1. monoclinic ZnB6N6 (Cm, monoclinic): r2SCAN E_f -1.20 eV per atom
2. orthorhombic IrTa3W2CN3 (Pmm2, orthorhombic): PBEsol modulus of elasticity in shear 231 GPa, elastic modulus 571 GPa